Computed values

We ran r²SCAN on Ba2B12H12 (space group Fm-3) and found that its R(450 nm) is 5 %, its R(550 nm) is 8 %, its R(633 nm) is 5 % and its R(650 nm) is 4 %.
We ran r²SCAN on CaCu10In (space group Pmmm) and found that its unscreened intraband plasma energy is 5.86 eV, its minimum principal-axis bare plasma energy ħω_p,min is 5.46 eV, its energy of the lowest-lying plasmon is 9.89 eV, its Q_LSP (−ε′/ε″) at 633 nm is 1.1, its solar energy absorption of an opaque layer is 25 % and its light transmittance τ_v of a 10 nm layer is 33 %.
We ran r²SCAN on Pu3HfO7 (space group Cmcm) and found that its N(E_F) with SOC is 0.68 per eV per atom.
When Cs2Mo2O5(HAsO4)2·H2O (space group P-1) is calculated with r²SCAN, the Bader volume averaged over Cs sites is 36.7 Å3, the Bader volume averaged over Mo sites is 9.2 Å3, the Bader volume averaged over H sites is 1.9 Å3, the Bader volume averaged over As sites is 7.5 Å3 and the Bader volume averaged over O sites is 16.9 Å3.
We ran r²SCAN on Hf2BBi (space group R-3m) and found that its σ_abs/V for a small spherical nanoparticle in water at λ = 400–700 nm is 15 μm²/μm³ and its σ_abs/V for a small spherical nanoparticle in water at λ = 700–1350 nm is 4.3 μm²/μm³.
When PdPtCuIn (space group F-43m) is calculated with r²SCAN, the bare plasma frequency ω_pl is 7.12 eV, the rms band velocity at the Fermi level is 8.80 ×10⁵ m/s and the ρ·λ is 8.93 ×10⁻¹⁶ Ω m².
We ran r²SCAN on La2Zn3Ga4Al (space group P-4m2) and found that its La 5d partial density of states at the Fermi level per eV per La atom is 0.40, its La 4f partial density of states at the Fermi level per eV per La atom is 0.097, its Zn 3d partial density of states at the Fermi level per eV per Zn atom is 0.012, its Ga 4s partial density of states at the Fermi level per eV per Ga atom is 0.048, its Ga 4p partial density of states at the Fermi level per eV per Ga atom is 0.26 and its Al 3p partial density of states at the Fermi level per eV per Al atom is 0.12.
We ran r²SCAN on BaSnGe (space group P63/mmc) and found that its R(450 nm) is 49 %, its R(550 nm) is 46 %, its R(633 nm) is 47 % and its R(650 nm) is 48 %.
When TiMoBi (space group Cmcm) is calculated with r2SCAN+rVV10, the n(Ti 3d) per atom summed over filled states is 2.9, the centre of gravity of the occupied Ti 3d states with respect to the Fermi energy is -1.70 eV, the n(Mo 4d) per atom summed over filled states is 5.3, the centre of gravity of the occupied Mo 4d states with respect to the Fermi energy is -2.31 eV, the n(Bi 6s) per atom summed over filled states is 1.8 and the centre of gravity of the occupied Bi 6s states with respect to the Fermi energy is -10.87 eV.
We ran r²SCAN on HfPd6Ga (space group P4/mmm) and found that its minimum palladium–gallium bond distance d_min is 2.75 Å, its shortest Pd–Pd distance is 2.75 Å and its minimum hafnium–palladium bond distance d_min is 2.80 Å.
We ran r²SCAN on V2WSi2 (space group P4/mbm) and found that its modulus of rigidity is 126 GPa, its tensile modulus is 319 GPa, its Poisson ratio (ν) is 0.26, its crystal density is 8.50 g/cm3, its bulk modulus under hydrostatic loading is 220 GPa and its universal anisotropy index (5G_V/G_R + K_V/K_R − 6) is 0.15.
When Sc4IrAg3 (space group P4/mmm) is calculated with r²SCAN, the color coordinate L* is 67, the a* coordinate in CIELAB color space is 8, the colour coordinate b* is 4 and the CIELAB chroma is 9.
When BaTaRuAs2 (space group I-4m2) is calculated with r²SCAN, the interband contribution to ε_2 at 3 eV is 11 and the interband contribution to ε_2 at 5 eV is 8.1.
We ran r²SCAN on Sc4Ni2Pd (space group R-3m) and found that its σ_abs/V for a small spherical nanoparticle in water at λ = 400–700 nm is 20 μm²/μm³ and its σ_abs/V for a small spherical nanoparticle in water at λ = 700–1350 nm is 7.6 μm²/μm³.
When LaMg4Zn2 (space group P42/mnm) is calculated with r²SCAN, the bare plasma frequency ω_pl is 3.35 eV, the rms band velocity at the Fermi level is 4.48 ×10⁵ m/s, the ρ·λ is 21.3 ×10⁻¹⁶ Ω m², the minimum unscreened plasma frequency is 3.18 eV, the ω_p,max is 3.67 eV and the product of bulk resistivity and mean free path (ρ_0λ) along the optimal axis is 18.4 ×10⁻¹⁶ Ω m².
We ran r2SCAN+U on Ba3Fe2O6 (space group I4/mmm) and found that its C11 is 159 GPa, its C12 is 110 GPa, its C13 is 59.5 GPa, its C33 is 174 GPa, its C44 is 44.0 GPa and its C66 is 94.0 GPa.
We ran r2SCAN+rVV10 on BaAgTe2 (space group P4/nmm) and found that its color coordinate L* is 50, its a* coordinate in CIELAB color space is -1, its colour coordinate b* is -17 and its CIELAB chroma is 17.
When Ca2(O2)Cl3 (space group C2/m) is calculated with r²SCAN, the total magnetic moment per atom is 0.0 μB per atom.
We ran r2SCAN+U on BaSmFe2O5 (space group P4/mmm) and found that its modulus of rigidity is 79.2 GPa, its tensile modulus is 201 GPa, its Poisson ratio (ν) is 0.27, its crystal density is 6.75 g/cm3, its bulk modulus under hydrostatic loading is 141 GPa and its universal anisotropy index (5G_V/G_R + K_V/K_R − 6) is 0.53.
When Ca2Ag5Au4 (space group Fmmm) is calculated with r²SCAN, the unscreened intraband plasma energy is 5.15 eV, the minimum principal-axis bare plasma energy ħω_p,min is 4.31 eV, the energy of the lowest-lying plasmon is 7.59 eV, the Q_LSP (−ε′/ε″) at 633 nm is 1.1, the solar energy absorption of an opaque layer is 31 % and the light transmittance τ_v of a 10 nm layer is 41 %.
We ran r²SCAN on HfV4In (space group F-43m) and found that its interband contribution to ε_2 at 0.5 eV is 70, its interband contribution to ε_2 at 0.75 eV is 56, its interband contribution to ε_2 at 1 eV is 46, its interband contribution to ε_2 at 1.25 eV is 34, its interband contribution to ε_2 at 1.5 eV is 32 and its interband contribution to ε_2 at 2 eV is 25.
We ran r2SCAN+U on Ba4NiFe3O12 (space group R-3m) and found that its Ba 5d partial density of states at the Fermi level per eV per Ba atom is 0.013, its Ni 3d partial density of states at the Fermi level per eV per Ni atom is 0.019, its Fe 3d partial density of states at the Fermi level per eV per Fe atom is 0.20 and its O 2p partial density of states at the Fermi level per eV per O atom is 0.16.
When LaCuGa11 (space group C2/m) is calculated with r²SCAN, the bare plasma frequency ω_pl is 5.82 eV, the rms band velocity at the Fermi level is 7.82 ×10⁵ m/s, the ρ·λ is 12.2 ×10⁻¹⁶ Ω m², the minimum unscreened plasma frequency is 5.20 eV, the ω_p,max is 6.16 eV and the product of bulk resistivity and mean free path (ρ_0λ) along the optimal axis is 11.2 ×10⁻¹⁶ Ω m².
We ran HSE on RbK2CmV2O8 (space group P-3m1) and found that its calculated electronic band gap is 4.6 eV.